DFT results

Ni3Si in Pm-3m
functional: rev-vdW-DF2
polycrystalline shear modulus G: 105 GPa
effective isotropic Young modulus Y: 273 GPa
ν (polycrystalline): 0.294
c11: 320 GPa
c12: 171 GPa
c13: 171 GPa
expt.: Young's modulus 139.3 GPa

Nb in #229
functional: PBE+D3
polycrystalline shear modulus G: 30.2 GPa
effective isotropic Young modulus Y: 85.8 GPa
ν (polycrystalline): 0.422
c11: 265 GPa
c12: 142 GPa
c13: 142 GPa
expt.: shear modulus 37.2 GPa (293 K, isotropic aggregate), Young's modulus 103 GPa (bcc, 298 K), Poisson's ratio 0.38 (bcc, 293 K), C11 246.5 GPa (bcc, single crystal, 300 K, adiabatic), C12 134.5 GPa (bcc, single crystal, 300 K)

half-Heusler SnNiHf
functional: optB88-vdW
polycrystalline shear modulus G: 76.6 GPa
effective isotropic Young modulus Y: 192 GPa
ν (polycrystalline): 0.254
c11: 241 GPa
c12: 74.5 GPa
c13: 74.5 GPa
expt.: shear modulus 65.9 GPa (half-Heusler, isotropic polycrystal, printed as c44, RUS), Young's modulus 161.1 GPa (half-Heusler, polycrystal, RUS), Poisson's ratio 0.223 (half-Heusler, polycrystal, RUS)

K in Im-3m
functional: r2SCAN+D3
polycrystalline shear modulus G: 1.34 GPa
effective isotropic Young modulus Y: 3.58 GPa
ν (polycrystalline): 0.336
c11: 4.2 GPa
c12: 3.3 GPa
c13: 3.3 GPa
expt.: shear modulus 1.3 GPa (bcc), Young's modulus 3.6 GPa (bcc), Poisson's ratio 0.35 (bcc, polycrystal, derived from measured elastic moduli), C11 3.7 GPa (cubic, single crystal, 295 K), C12 3.14 GPa (cubic, single crystal, 295 K)